Computed values

We ran ωB97M-V//r²SCAN+rVV10 on the reaction Hf(NEtMe)4 → Hf(NEtMe)3* + NEtMe* (with further changes of bonds, opening one of the surface's Si-O bonds; Hf(NEtMe)4 = tetrakis(ethylmethylamido)hafnium) on dehydrated surface of amorphous SiO2 bearing strained, exposed Si centers and 1.4 free OH groups per square nanometer (1.45 nm² cell) (remark: not checked against measurements; one patch of a glass that a learned potential made; other bonds change too; the slab has a lower form) and found that its energy of the adsorbed products relative to the separated reactants, with surface annealing is -6.21 eV.
When the reaction SiHCl3* → SiCl3* + H* on Mo(110) is calculated with r²SCAN+rVV10//rev-vdW-DF2 (remark: not checked against measurements), the reaction energy with each species adsorbed separately is -2.22 eV.
We ran optB88-vdW//rev-vdW-DF2 on NH2* → NH* + H* on Al/Co-terminated CoAl(110) (remark: not checked against measurements) and found that its reaction energy with each species adsorbed separately is -0.57 eV.
We ran RPBE//r²SCAN+rVV10 on the etch step *RuOCl2 + *Cl → RuOCl3(g) (the Ru is an adatom, and takes Cl from the terrace) on Ru(0001) with a terrace Cl density of 4.0 per nm² (1.01 nm² cell) (remark: not checked against measurements; the open-shell product is less sure) and found that its energy change of reaction through to fully separated products is 3.35 eV, its E_des of the gaseous product is 2.69 eV and its ΔE_des of the volatile product from its most stable adsorbed configuration located is 3.25 eV.